Computed values

| Compound | Method | Remark | Result |
|---|---|---|---|
| the Σ25 (534)[11-2] symmetric tilt grain boundary in fcc Ir | r²SCAN | - | distance from the center of the largest interstitial hole to the nearest nucleus 2.20 angstrom |
| asymmetric tilt GB with tilt axis [110], misorientation angle 90.0° and boundary planes (-1 1 0) and (0 0 -1) in CsCl-type RuAl | r²SCAN | without spin, though a magnetic state lies lower | maximum interstitial hole radius, hole centre to nearest atom centre 2.15 angstrom |
| asymmetric Σ3 [1-10] tilt boundary joining the (44-5) and (-2-27) planes of two body-centred cubic tungsten grains | r²SCAN | - | distance from the center of the largest interstitial hole to the nearest nucleus 2.12 angstrom |
| Σ3 (112)[1-10] symmetric tilt grain boundary in rock-salt TiN | r²SCAN | - | distance from the center of the largest interstitial hole to the nearest nucleus 1.92 angstrom |
| the (32-54) twin boundary in WC-type MoP | r²SCAN | - | distance from the center of the largest interstitial hole to the nearest nucleus 2.30 angstrom |
| Σ19 (331)[1-10] symmetric tilt grain boundary in rock-salt TaC | r²SCAN | - | distance from the center of the largest interstitial hole to the nearest nucleus 2.19 angstrom |
| (20-27) symmetric tilt boundary about the [1-210] axis in hexagonal close-packed Ru | r²SCAN | a lower structure may exist | distance from the center of the largest interstitial hole to the nearest nucleus 2.12 angstrom |
| Σ13 (320)[001] symmetric tilt grain boundary in rutile SnO2 | r²SCAN | may depend on the cell's size | distance from the center of the largest interstitial hole to the nearest nucleus 2.30 angstrom |
| asymmetric Σ9 (111)/(-1-15) grain boundary with tilt axis [1-10] in face-centered cubic gold | r²SCAN | may depend on the cell's size | distance from the center of the largest interstitial hole to the nearest nucleus 2.21 angstrom |
| the Σ3 (22-1)/(001)[1-10] asymmetric tilt grain boundary in fcc Cu | r²SCAN | - | distance from the center of the largest interstitial hole to the nearest nucleus 1.90 angstrom |
| Σ11 (110) twist grain boundary in fcc Al | r²SCAN | - | distance from the center of the largest interstitial hole to the nearest nucleus 2.17 angstrom |
| the (21-33) twin boundary in hcp Ti | r²SCAN | r2SCAN puts another bulk phase lower; a lower structure may exist; may depend on the cell's size; the boundary is a wide layer | distance from the center of the largest interstitial hole to the nearest nucleus 2.06 angstrom |
| twin boundary on the (22-41) plane of WC-structure WC | r²SCAN | - | distance from the center of the largest interstitial hole to the nearest nucleus 2.08 angstrom |
| (3 3 10)[1-10] symmetric tilt grain boundary in MoSi2 with the C11b structure | r²SCAN | - | distance from the center of the largest interstitial hole to the nearest nucleus 2.15 angstrom |
| the asymmetric 27.8° grain boundary (2 -8 7)/(-10 4 1) (Σ13) in CsCl-type NiAl | r²SCAN | - | maximum interstitial hole radius, hole centre to nearest atom centre 1.96 angstrom |
| the Σ49 (853)[-111] symmetric tilt grain boundary in bcc Ta | r²SCAN | - | distance from the center of the largest interstitial hole to the nearest nucleus 2.03 angstrom |
| the asymmetric 61.9° grain boundary (1 -5 5)/(-7 -1 1) (Σ17) in L12 Ni3Si | r²SCAN | its electronic or magnetic state is unsure | maximum interstitial hole radius, hole centre to nearest atom centre 1.98 angstrom |
| Σ39 (752)[-111] symmetric tilt grain boundary in diamond-cubic Si | r²SCAN | - | distance from the center of the largest interstitial hole to the nearest nucleus 2.73 angstrom |
| asymmetric 38.8° grain boundary (-8 -11 10)/(16 -5 -2) (Σ95) in L12 Al3Sc | r²SCAN | - | maximum interstitial hole radius, hole centre to nearest atom centre 2.40 angstrom |
| Σ3 [1-10] (55-1)/(117) ATGB in rocksalt TiC | r²SCAN | - | distance from the center of the largest interstitial hole to the nearest nucleus 2.06 angstrom |
| Σ97 (5 5 12)[1-10] symmetric tilt grain boundary in bcc Mo | r²SCAN | - | distance from the center of the largest interstitial hole to the nearest nucleus 2.10 angstrom |
| symmetrical Σ3 (112) tilt boundary about [1-10] in fcc silver | r²SCAN | a lower structure may exist; may depend on the cell's size | distance from the center of the largest interstitial hole to the nearest nucleus 2.21 angstrom |
| Σ33 (118)/[1-10] symmetric tilt boundary of bcc-Nb | r²SCAN | - | distance from the center of the largest interstitial hole to the nearest nucleus 2.08 angstrom |
| Σ11 (113)[1-10] symmetric tilt grain boundary in rock-salt MgO | r²SCAN | - | distance from the center of the largest interstitial hole to the nearest nucleus 2.34 angstrom |